| Formula | Case | Method | Remark | Result |
|---|---|---|---|---|
| bare CoSi2(111), ending in a Si-Co-Si trilayer | surface Co atom (bonded to 7 Si; 0.7 Å below the surface's top heavy atom; one of 9 alike) | PBEsol ΔSCF on r2SCAN+rVV10 geometries | its lab check passed, but had no case like this | core-level Co 2p3/2 binding-energy shift (relative to the substrate's own line) -0.29 eV |
| bare Co(0001) | surface Co atom (bonded to 9 Co, and to C and N of the adsorbate; level with the adsorbate-free surface's top heavy atom) beside the adsorbed product of the step aniline → NHPh* + H* (aniline dissociates at a bond to H), coverage 1.19 per nm² | r2SCAN ΔSCF on r2SCAN+rVV10 geometries | its lab check passed, but had no case like this; the product may have lower forms; about the mean of a spin-split line | core-level Co 2p3/2 binding-energy shift (relative to the substrate's own line) -0.07 eV; initial-state part of the Co 2p3/2 shift (relative to the substrate's own line) -0.01 eV; final-state (screening) part of the Co 2p3/2 shift (relative to the substrate's own line) -0.06 eV |
| bare C54-phase TiSi₂(001) | Co atom (bonded to H and 2 C, and to 2 Si and Ti of the surface) of intact adsorbed CoCp2, areal coverage of 0.64 per square nanometer | RPBE ΔSCF on r2SCAN+rVV10 geometries | not checked against measurements; the thin slab distorts; the surface is metastable, as it has a lower form; partly dissociated, with a bond stretched by over 18%; less sure for a transition metal in a compound | core-level Co 2p3/2 binding-energy shift (relative to Co bonded to 7 C in gaseous CoCp(CO)2, after adding the adsorbate-free surface's work function) -4.55 eV |
| uncovered (110) face of molybdenum | Co atom (bonded to 7 C, and to 4 Mo of the surface) of intact adsorbed CoCp2, areal coverage of 0.89 per square nanometer | r2SCAN ΔSCF on r2SCAN+rVV10 geometries | not checked against measurements; partly dissociated, with a bond stretched by over 18%; less sure for a transition metal in a compound | core-level Co 2p3/2 binding-energy shift (relative to Co bonded to 7 C in gaseous CoCp(CO)2, after adding the adsorbate-free surface's work function) -3.35 eV; initial-state part of the Co 2p3/2 shift (relative to Co bonded to 7 C in gaseous CoCp(CO)2, after adding the adsorbate-free surface's work function) -0.05 eV; final-state (screening) part of the Co 2p3/2 shift (relative to Co bonded to 7 C in gaseous CoCp(CO)2, after adding the adsorbate-free surface's work function) -3.30 eV |